- hydroxylated α-cristobalite SiO2(101) (single silanols, 4.9 OH/nm²), band of the wag of NH2 bonded to Hf and N (mixed with the bend of OH bonded to Hf and Si; one mode per cell) at the reacting site after the step O-HfCl3* + N2H4 → O-HfCl2(NHNH2)* + HCl (earlier: HfCl4 binds at O-H and loses Cl as HCl), in-plane cell area of 1.6 nm²: rev-vdW-DF2 (remark: not checked against measurements; the product may have lower forms) surface-normal component of the infrared intensity per cell 53 km/mol
- β-Si3N4(0001) surface terminated with 6.0 NH2 and 6.0 NH per nm², band of the Mo-N stretch of N bonded to C and Mo (mixed with the C-N stretch of N bonded to C and Mo; bend of NH bonded to Mo and Si; one mode per cell) at the reacting site after the step N-H* + Mo(NtBu)2(NMe2)2 → N-Mo(NtBu)2(NMe2)* + HNMe2, in-plane cell area of 1.5 nm²: DFT-PBEsol (remark: not checked against measurements; the product may have lower forms; rough, from few k-points) absolute IR intensity A per cell (E ∥ surface, both directions summed) 170 km/mol
- otherwise H-terminated Si(110), band of the bend of SiH bonded to three Si (the lower in wavenumber of 2 such; 2 modes per cell) at the reacting site after the step Ge2H6(g) → GeH3* + GeH3* (at two bonded surface atoms (bare Si and bare Ge)), in-plane cell area of 1.3 nm²: DFT-PBEsol (remark: not checked against measurements; the product may have lower forms) surface-normal component of the infrared intensity per cell 0.8 km/mol